Crystal & Case & Theory & Remark & Result \\
\hline
fluorinated wurtzite ZnO(0001), with 5.6 bridging F per nm² & C atom (in C2H3O2; bonded to 3 H and C) of reacted acetic acid (split into C2H3O2 (on Zn) and H (on F)), coverage 0.92 per nm² & PBEsol ΔSCF on r2SCAN+rVV10 geometries & its lab check passed, but had no case like this; the slab has an unscreened polarization field; the slab's own field lowers the top's lines by roughly 0.2 eV against the substrate's; other products may be lower & C 1s BE (vs. E_vac of the adsorbate-free surface, one-point calibration to experiment) 290.55 eV \\
bare Cu(100) & C atom (bonded to O and Mo; one of 4 alike) of intact adsorbed Mo(CO)6, coverage 0.99 per nm² & PBEsol ΔSCF on r2SCAN+rVV10 geometries & its lab check passed, but had no case like this; at best metastable, as a reacted form is lower & BE(C 1s) relative to the Fermi edge with single-line experimental calibration 286.20 eV \\
clean (11-20) surface of the 4H polytype of SiC & C atom (bonded to 2 O and C, and to C of the surface) of intact adsorbed acetic acid, coverage = 0.93/nm2 & HSE06 ΔSCF on r2SCAN+rVV10 geometries & at best metastable, as a reacted form is lower & C 1s BE (vs. E_vac of the adsorbate-free surface, one-point calibration to experiment) 293.59 eV; C 1s relative binding energy (substrate line set to zero) 5.69 eV \\
β-Si₃N₄(0001) (6.0 NH₂/nm², 6.0 NH/nm²) & C atom (in C4H13N2Si; bonded to 3 H and C; one of 3 alike) of the adsorbed product of the step N-SiH2(NHtBu)* + NH2 → N-SiH(NH2)(NHtBu)* + H (earlier: SiH2(NHtBu)2 binds at N-H and loses NHtBu as tBuNH2), coverage = 0.67/nm2 & PBEsol ΔSCF on r2SCAN+rVV10 geometries & its lab check passed, but had no case like this; the product may have lower forms & C 1s BE (vs. E_vac of the adsorbate-free surface, one-point calibration to experiment) 289.10 eV \\
NH-terminated TiN(111) (1 ML of NH on the sites of the next N layer) & C atom (bonded to 3 H and C; one of 3 alike) of intact adsorbed AlEt3, coverage = 1.08/nm2 & RPBE ΔSCF on r2SCAN+rVV10 geometries & its lab check passed, but had no case like this; an idealized termination; the hole is probably overscreened in this small cell & BE(C 1s) relative to the Fermi edge with single-line experimental calibration 285.04 eV \\
hydroxylated monoclinic ZrO2(-111), with 4.5 bridging OH per nm² & C atom (bonded to 3 H and C) of intact adsorbed BuSH, coverage 0.75 per nm² & PBEsol ΔSCF on r2SCAN+rVV10 geometries & its lab check passed, but had no case like this; at best metastable, as a reacted form is lower; a bond of the surface opens & C 1s BE (vs. E_vac of the adsorbate-free surface, one-point calibration to experiment) 289.49 eV \\
OH-terminated anatase TiO₂(001) (4.7 terminal OH nm⁻²) & C atom (bonded to 2 H, N and C; one of 3 alike) of intact adsorbed NEt3, coverage = 0.78/nm2 & r2SCAN ΔSCF on r2SCAN+rVV10 geometries & the real surface's full reconstruction is left out; at best metastable, as a reacted form is lower & C 1s BE (vs. E_vac of the adsorbate-free surface, one-point calibration to experiment) 290.80 eV \\
clean W(110) surface & C atom (in C5H13O2Si; bonded to 2 H and 2 C) of reacted Si(nPr)(OMe)3 (split into C5H13O2Si (on W) and CH3O (on W)), coverage = 0.67/nm2 & r2SCAN ΔSCF on r2SCAN+rVV10 geometries & its lab check passed, but had no case like this; other products may be lower; a charge-transfer final state, so the main line may lie higher & BE(C 1s) relative to the Fermi edge with single-line experimental calibration 284.95 eV \\